Computed values

YB3O6 (Ibam) by r2SCAN meta-GGA → highest polar longitudinal frequency 1544 cm-1
monoclinic SrFe₃O(PO₄)₃ (P2₁/m) by r2SCAN+U → mean on site force constant (Sr) 116 N/m, mean on site force constant (Fe) 262 N/m, mean on site force constant (P) 995 N/m, mean on site force constant (O) 333 N/m